First-principles data

## BaAlIn3 in I4mm, on the lattice of BaMgIn3
GGA-PBEsol results
resistivity from phonons at 300 K (in the basal plane): 19.47 μΩ cm
resistivity from phonons at 300 K (along c): 43.00 μΩ cm
electron-phonon coupling constant λ: 0.352
electrons' mean free path at 300 K: 10.31 nm

## Zr₃Nb₂TiN₆ in P3m1
r²SCAN results
remark: doubtful
resistivity from phonons at 300 K (in the basal plane): 91.79 μΩ cm
resistivity from phonons at 300 K (along c): 85.45 μΩ cm
electron-phonon coupling constant λ: 0.254
electrons' mean free path at 300 K: 6.772 nm

## BaIrGe₃ in I4mm
r²SCAN results
resistivity from phonons at 300 K (in the basal plane): 32.27 μΩ cm
resistivity from phonons at 300 K (along c): 22.75 μΩ cm
electron-phonon coupling constant λ: 0.380
electrons' mean free path at 300 K: 8.464 nm

## ZrTi₂Ru in P4mm
r²SCAN results
resistivity from phonons at 300 K (in the basal plane): 59.44 μΩ cm
resistivity from phonons at 300 K (along c): 118.6 μΩ cm
electron-phonon coupling constant λ: 1.346
electrons' mean free path at 300 K: 1.629 nm